Simulation summary

r2SCAN predicts that TiTaNbCo (space group F-43m) has a Voigt-Reuss-Hill Poisson ratio ν_VRH of 0.343, an aggregate compressional wave velocity VP of 5.087 km s⁻¹, a transverse sound velocity vt of the polycrystalline aggregate of 2.484 km s⁻¹ and a θD from the mean sound velocity of 334.8 K.

r2SCAN predicts that WMg6 (space group Fm-3m) has a Voigt-Reuss-Hill Poisson ratio ν_VRH of 0.284, an aggregate compressional wave velocity VP of 5.160 km s⁻¹, a transverse sound velocity vt of the polycrystalline aggregate of 2.833 km s⁻¹ and a θD from the mean sound velocity of 337.0 K.

LDA gives Ru2FeAl (space group Fm-3m) (remark: not the ground state) a Voigt-Reuss-Hill Poisson ratio ν_VRH of 0.284, an aggregate compressional wave velocity VP of 6.714 km s⁻¹, a transverse sound velocity vt of the polycrystalline aggregate of 3.689 km s⁻¹ and a θD from the mean sound velocity of 527.7 K.

HSE06 predicts that ZrMnRhGe (space group F-43m) has a Voigt-Reuss-Hill Poisson ratio ν_VRH of 0.275, an aggregate compressional wave velocity VP of 6.091 km s⁻¹, a transverse sound velocity vt of the polycrystalline aggregate of 3.394 km s⁻¹ and a θD from the mean sound velocity of 460.6 K.

rVV10 predicts that SiH4 (space group I-43m) has a Voigt-Reuss-Hill Poisson ratio ν_VRH of 0.325.

LDA gives NiBr2 (space group Pa-3) (remark: not the ground state; doubtful) a Voigt-Reuss-Hill Poisson ratio ν_VRH of 0.358, an aggregate compressional wave velocity VP of 4.507 km s⁻¹, a transverse sound velocity vt of the polycrystalline aggregate of 2.117 km s⁻¹ and a θD from the mean sound velocity of 270.1 K.

rVV10 predicts that Kr (space group Fm-3m) has a Voigt-Reuss-Hill Poisson ratio ν_VRH of 0.286.

PBEsol gives MgSnBr6 (space group R-3) (remark: doubtful: two programs disagree under PBEsol) a Voigt-Reuss-Hill Poisson ratio ν_VRH of 0.245.